{"formula": "Ba3ZrTi2O9", "sg": "P4/mmm", "xc": "r2SCAN", "average electron effective mass [mₑ]": 0.70}